Computed values

Calculations on a neutral Al vacancy in Sc$_{2}$In$_{2}$AlN$_{5}$ (R3m) (40-atom cell, from the pure elements) with PET-OMat-S (machine-learned potential) yield a formation energy of 6.69 eV.